Computed values

clean MgO(100) surface, surface Mg atom (bonded to 5 O, and to F of the adsorbate; level with the adsorbate-free surface's top heavy atom; one of 4 alike) beside intact adsorbed SiF4, coverage 0.71 per nm² by r²SCAN ΔSCF on r²SCAN+rVV10 geometries (remark: its lab check passed, but had no case like this) → XPS chemical shift of Mg 2p3/2 from the substrate component 0.96 eV, Mg 2p3/2 initial-state shift vs. the substrate line 0.66 eV, ΔBE_final(Mg 2p3/2) vs. substrate peak 0.30 eV